When Al4B6O15 in P21 is calculated with r²SCAN+rVV10, the ρ<sub>calc</sub> is 3.04 g cm⁻³, the signed distance to the hull of all other phases (positive above) is 98 meV/atom and the E<sub>coh</sub> is 6.63 eV atom⁻¹.
When the (13-5) surface of K<sub>4</sub>Sc<sub>14</sub>S<sub>21</sub> in C2/m, #12 is calculated with DFT-r2SCAN, the work function φ is 3.3 eV.
When a dilute Se solute in Cu24Ge7Se in Imm2 is calculated with DFT-r2SCAN, the dopant solution energy is 0.60 eV, the dopant solution energy at the solubility limit is 1.22 eV, the ΔV per solute atom is 4.7 Å3 and the vacancy–solute binding energy E<sub>b</sub> is 0.30 eV.
When the (100) surface of Ti4N5H in I4 is calculated with DFT-r2SCAN, the work function φ is 3.5 eV.
We ran r²SCAN+rVV10 on Cs2MgS3 in P21/c and found that its elongation of the equilibrium crystal shape is 1.38, its flatness of the equilibrium crystal habit is 1.06, its fractional area of the dominant set of symmetry-equivalent faces on the Wulff polyhedron is 29 %, its ⟨γ⟩_Wulff is 0.34 J/m^2, its E<sub>f</sub> of a 5 nm nanoparticle is -1.218 eV atom⁻¹ and its sphericity of the Wulff shape is 0.92.
When the (10-11) surface of Re<sub>3</sub>Co in R-3m, #166 is calculated with DFT-r2SCAN, the work function φ is 4.8 eV.
When Ge<sub>7</sub>Se<sub>12</sub>F<sub>4</sub> in P-4, #81 is calculated with HSE06+D3, the net magnetic moment μ is 0.0 μB/atom.
We ran r²SCAN+rVV10 on Cs3TaO4 in P213 and found that its ρ<sub>calc</sub> is 5.50 g cm⁻³, its signed distance to the hull of all other phases (positive above) is 11 meV/atom and its E<sub>coh</sub> is 5.23 eV atom⁻¹.
When Ra4CuAsS3 in P63/mmc is calculated with DFT-HSE06, the theoretical minimum direct energy gap is 1.29 eV and the theoretical band gap with SOC is 1.25 eV.
We ran DFT-r2SCAN on the (10-14) surface of Mn<sub>2</sub>Co<sub>3</sub>Ge in P-3m1, #164 and found that its work function φ is 4.5 eV.
When the (211) surface of MgZrRh<sub>2</sub> in Fm-3m, #225 is calculated with DFT-PBEsol, the work function φ is 3.8 eV.
We ran DFT-r2SCAN on Hf<sub>3</sub>Zn<sub>3</sub>N in Fd-3m, #227 (partner: Ag(111)) and found that its r²SCAN adhesion energy per unit area on silver (111) is 2.12 J/m^2.
When CsNb<sub>3</sub>SnSb<sub>4</sub> in P6/mmm, #191 is calculated with r²SCAN+rVV10, the enthalpy of formation is -0.4 eV atom⁻¹.
We ran DFT-r2SCAN on the (01-1) surface of Ni<sub>13</sub>Pd<sub>2</sub> in P-1, #2 and found that its E<sub>surf</sub> is 2.0 J/m^2.
We ran DFT (LDA) on the (10-10) surface of TiTcSi in P-62m, #189 and found that its work function φ is 4.6 eV.
We ran r²SCAN+rVV10 on RbGeI<sub>2</sub>Cl in Cm, #8 and found that its theoretical minimum direct energy gap is 0.67 eV.